DFT results

Compound, Space group, System, Theory, Remark, Result
MgGeN2, R-3m, -1% uniaxial strain along [11-20], GGA-PBEsol, -, lowest optical phonon at the zone centre (negative if imaginary) 210.2 cm⁻¹; lattice thermal conductivity across the c axis at 300 K 21.22 W/(m K); mean lattice thermal conductivity at 300 K with a single isotope of each element 20.47 W/(m K)
Co2Ru2YLaB4, "C222, No. 21", -0.75% uniaxial strain along [100], CHGNet 0.3.0 (machine-learned potential), without LO-TO splitting, top optical phonon 481 cm⁻¹
BaZnSi, P-6m2, -, HSE12, -, bulk modulus 47 GPa
Nb2TaSi6, "C222, No. 21", -, HSE06, -, density of states within about 0.2 eV of the Fermi level 0.290 states/eV per atom